compound  case  functional  remark  result
W (110), bare  reaction C5H7O2* + H2O → Hacac + OH* at a full inhibitor layer of acetylacetone (enol) (bound by Hacac → C5H7O2* + ½ H2; 2.7 per nm²), 1.48 nm² cell, gas at 10 Pa  transition-state theory on optB88-vdW//r2SCAN+rVV10  r2SCAN+rVV10 missed its lab check on layers' densities and losses  kB T² d ln k/dT for the reaction from the adsorbed state at 250 °C 0.44 eV; log10 of the rate constant from the adsorbed state in s⁻¹ at 250 °C 8.6; base-10 logarithm of the reverse rate coefficient in s⁻¹ at 250 °C 12.1; −kB d ln k_des/d(1/T) of the gaseous product at 250 °C 1.94 eV; log10 of the desorption rate constant of the gaseous product in s⁻¹ at 250 °C 2.0; log10 of the fraction of impinging molecules that react at 250 °C -16.6
amorphous In-Ga oxide (In:Ga = 1:1)  O atom (bonded to 1 In and 2 Ga at 1.87 to 2.07 Å), defect-free, quenched sample 3  r2SCAN meta-GGA  such values missed their lab check; a learned potential made the glass  electric quadrupole coupling constant C_Q of the O-17 nucleus 5.07 MHz; asymmetry parameter η of the electric field gradient tensor 0.38
a-InGaZnO4 (cooling rate 3 K/ps)  Ga atom (bonded to 4 O; 2.54 Å from the defect) at interstitial H (charge +1; as a hydroxyl; nearest metals Ga at 2.5 Å, Ga at 2.5 Å, In at 2.7 Å, In at 2.7 Å and In at 3.0 Å)  HSE06 on r2SCAN geometries  such values missed their lab check; a learned potential made the glass  quadrupole interaction constant C_Q of the ⁷¹Ga nucleus 22.3 MHz
bare Cu(111)  reaction RuO4 → RuO3* + O* at a full inhibitor layer of 1-hexyne (bound by BuCCH → C6H9* + ½ H2; 6.1 per nm²), less one molecule per cell,, 1.48 nm² cell, gas at 10 Pa  transition-state theory on rev-vdW-DF2//r2SCAN+rVV10  not checked against measurements; from a constrained structure, not a true saddle; the product can fall back, so it assumes a further step that takes 1 s; with estimated vibrations  common logarithm of the net per-site reaction rate in s⁻¹ at 150 °C, competition from other reactions ignored -4.9; common logarithm of the net per-site reaction rate in s⁻¹ at 250 °C, competition from other reactions ignored -3.8; common logarithm of the net per-site reaction rate in s⁻¹ at 350 °C, competition from other reactions ignored -3.1
AlN (wurtzite), Li content 12.5% and Si content 25% of cation sites  stress-free, one quasi-random Al30Si12Li6N48 cell  r2SCAN meta-GGA  -  stiffened longitudinal acoustic velocity along c 10.90 km s⁻¹
Co (0001), bare  (cyclopentadienyl)tris(dimethylamido)hafnium adsorbed, 0.84 nm² cell  transition-state theory on optB88-vdW//r2SCAN+rVV10  not checked against measurements; crowded by its periodic images  activation energy for molecular desorption from the Arrhenius equation at 250 °C 1.58 eV; log10 k_des (k_des in s⁻¹) for desorption of the intact molecule at 150 °C 3.7; log10 k_des (k_des in s⁻¹) for desorption of the intact molecule at 250 °C 7.3; log10 k_des (k_des in s⁻¹) for desorption of the intact molecule at 350 °C 9.8; log10 k_des (k_des in s⁻¹) for desorption of the intact molecule at 450 °C 11.5
a-SiO2 (4.1 OH/nm²)  reaction O-H* + RuCpEt(CO)2 → O-Ru(C5H5)(CO)2* + C2H6 (RuCpEt(CO)2 = dicarbonyl(cyclopentadienyl)(ethyl)ruthenium), 1.45 nm² cell  rev-vdW-DF2//r2SCAN+rVV10  r2SCAN+rVV10 missed its lab check on barriers; an approximate top, which may be no true saddle; one patch of a glass that a learned potential made; the slab has a lower form  activation energy Ea referenced to the adsorbed state 1.11 eV; ETS relative to the separated reactants 0.14 eV
bare C54-TiSi2(001)  C atom (bonded to 3 H and Si; one of 2 alike) of intact adsorbed SiMe2(NMe2)2, coverage 0.64 per nm²  r2SCAN on r2SCAN+rVV10 geometries  the thin slab distorts; the surface is metastable, as it has a lower form; the hole is probably overscreened in this small cell  Bader charge of C with the core hole (hole charge included) -1.44 e; increase in the adsorbate's Bader electron population with the core hole (an overestimate of the charge transfer) 0.37